Calculated properties

When a neutral ruthenium-on-hafnium antisite defect in Ru2HfSrSi2 (space group P4mm, tetragonal) (24-atom supercell) is calculated with revPBE, the density of states within about 0.4 eV of the Fermi level is 0.639 states/eV per atom.
We ran AM05 on CoS2 (space group Pa-3, cubic) and found that its density of states within about 0.4 eV of the Fermi level is 0.752 states/eV per atom, its spin polarisation near the Fermi level is 2.44 % and its largest spin moment on one atom is 0.177 μB. In experiments on it, the ordered moment is 0.882 μB (pyrite type, single crystal, for Co, 20 K, unpolarised neutron diffraction).
When In5Ag4Sn3 (space group Cm, monoclinic) is calculated with SCAN, the density of states within about 0.4 eV of the Fermi level is 0.367 states/eV per atom.
We ran r2SCAN+rVV10 on Zr substituting for Hf (next to 2 C and 4 N) in Hf4CN3 (space group Cmmm) (6.25% Zr) and found that its density of states within about 0.4 eV of the Fermi level is 0.254 states/eV per atom.
When Hf2NbN3 (space group Cmcm) is calculated with r2SCAN+rVV10 (remark: doubtful), the density of states within about 0.4 eV of the Fermi level is 0.356 states/eV per atom.
When a neutral calcium-site vacancy in SnCa2Ge2 (space group P4/mbm, tetragonal) (30-atom supercell) is calculated with DFT-PBEsol, the density of states within about 0.4 eV of the Fermi level is 0.452 states/eV per atom.
When Al4Li9 (space group P-1, triclinic) is calculated with DFT-PBEsol, the density of states within about 0.4 eV of the Fermi level is 0.267 states/eV per atom.
We ran DFT (LDA) on orthorhombic Mo2C and found that its density of states within about 0.4 eV of the Fermi level is 0.552 states/eV per atom.
When an indium dopant on a tin site in SnTiSe4 (space group P21/m, monoclinic) (x_In = 25%) is calculated with PBE+D3(BJ), the density of states within about 0.4 eV of the Fermi level is 0.329 states/eV per atom.
When a sulfur dopant on a boron site in Ni2LuB2C (space group I4/mmm, tetragonal) (sublattice concentration 1/10) is calculated with DFT-PBEsol, the density of states within about 0.4 eV of the Fermi level is 0.409 states/eV per atom.
We ran DFT-r2SCAN on Pt4Ni2Ge3 (space group Amm2, orthorhombic) and found that its density of states within about 0.4 eV of the Fermi level is 0.305 states/eV per atom.
When Pd substituting for Ni (next to 1 Ge, 6 Ni and 6 Si) in Ni4GeSi3 (space group R3) (25% Pd) is calculated with optB88-vdW, the density of states within about 0.4 eV of the Fermi level is 0.393 states/eV per atom.